We ran r2SCAN meta-GGA on cubic Be₁₃Dy [Fm3̄c] and found that its electronic DOS at the Fermi energy is 0.17 per eV per atom.
When orthorhombic Ni₅Si₃Y [Pnma] is calculated with r2SCAN meta-GGA, the electronic DOS at the Fermi energy is 0.44 per eV per atom.
We ran r2SCAN meta-GGA on tetragonal AlNi₄PPd [P4/mmm] and found that its electronic DOS at the Fermi energy is 0.16 per eV per atom.
When trigonal TiNi (nickel titanium) [P31m] is calculated with r2SCAN meta-GGA, the electronic DOS at the Fermi energy is 0.72 per eV per atom.
We ran r2SCAN meta-GGA on cubic Ba₃Ge₄Ir₄ [I4̄3m] and found that its electronic DOS at the Fermi energy is 0.57 per eV per atom.
We ran r2SCAN meta-GGA on monoclinic Ge₂Ni₈Sb [C2/m] and found that its electronic DOS at the Fermi energy is 0.64 per eV per atom.
We ran r²SCAN+rVV10 on La3CSe2 [Fddd] and found that its electronic DOS at the Fermi energy is 0.32 per eV per atom.
When tetragonal CuMn₂NPd [P4/mmm] is calculated with r2SCAN meta-GGA, the electronic DOS at the Fermi energy is 0.27 per eV per atom.
We ran r2SCAN meta-GGA on Eu2AgGa7 [P-4m2] and found that its electronic DOS at the Fermi energy is 0.33 per eV per atom.
When Ti3PtGa2 [P4/mmm] is calculated with r2SCAN meta-GGA, the electronic DOS at the Fermi energy is 0.46 per eV per atom.
When orthorhombic IrZn₆ [Cmmm] is calculated with r2SCAN meta-GGA, the electronic DOS at the Fermi energy is 0.29 per eV per atom.
When monoclinic C₅Sc₇ [C2/m] is calculated with r2SCAN meta-GGA, the electronic DOS at the Fermi energy is 0.40 per eV per atom.